First-principles data

At the rev-vdW-DF2 level, a single Sb adatom on clean RuAl(110) shows a nearest Ru neighbor distance in the transition-state geometry of the most favorable hop of 2.57 Å, a height above the topmost atom of the clean surface at the saddle point of the lowest-barrier hop of 2.13 Å, a q_Bader at the saddle point of the easiest hop of -0.21 e and an adatom spin moment magnitude (Hirshfeld) at the lowest-barrier hopping saddle point of 0.00 μB. According to GGA-PBEsol, a single tungsten adatom on a pseudomorphic ruthenium monolayer on tungsten (110) (remark: the adatom is metastable, as it's lower once it enters or rearranges the surface; the clean slab's structure differs between functionals; the added element's arrangement is assumed) has a nearest-neighbor Ru distance at the lowest-energy site of 2.38 Å, a height h at the preferred adsorption site, above the top atom of the clean surface of 1.36 Å, a Bader charge in the most favourable adsorption site of 0.41 e and a magnitude of the adatom's Hirshfeld magnetic moment (spin only) at the lowest-energy site of 0.00 μB.